First-principles data

An O atom (bonded to 4 Hf at 2.11 to 2.34 Å; 2.4 Å from the defect's centre; 4.7 Å into the amorphous HfO2 from the interface) at an O vacancy (charge +2; 5.2 Å into the amorphous HfO2 from the interface) in a stack of amorphous HfO2 on monolayer WS2 was studied in PBEsol ΔSCF on HSE06+D3(BJ) geometries (remark: atoms' shifts narrowly missed their lab check; one small model of the interface; includes a wider rearrangement of the stack), where its O 1s binding energy shift relative to the average inside the defect-free amorphous HfO2 equals 1.14 eV, its initial-state component of the O 1s binding-energy shift, referenced to the average peak position inside the pristine a-HfO2 equals 1.18 eV and its final-state relaxation component of the oxygen 1s photoemission shift from the average line inside the amorphous HfO2 before the defect is introduced equals -0.04 eV. The band of the symmetric N-C stretch of CH3 bonded to N (one mode per cell) at the reacting site after the step SiMe3(NMe2) → SiMe3* + NMe2* on clean Cu(100) (1.0 nm² cell) was studied in r2SCAN+rVV10 (remark: not checked against measurements; the product may have lower forms), where its IR band intensity per simulation cell (electric field along the surface normal) equals 12 km/mol. Within RPBE on rescaled r2SCAN geometries, bromine at an interstitial site in hexagonal TaN (P-6m2, #187) (most stable site, Br takes a site of N and pushes that atom out, Br next to 6 N and 6 Ta, host N displaced off the lattice sites, Br taken from Br2 gas) (remark: not checked against measurements; the small cell strains the interstitial, raising its energy) is found to have an energy of solution ΔE_sol (ZPE not included) of 11.56 eV and an energy of solution corrected for zero-point vibrations using r2SCAN frequencies of 11.61 eV. Within r2SCAN+rVV10, Pt/m-ZrO2(-111) (single adatom, clean surface) (remark: this method missed its lab check on barriers; the adatom is metastable, as it's lower once it enters or rearranges the surface; it may sink or react before it hops) is found to have a lowest hopping diffusion barrier of 1.020 eV.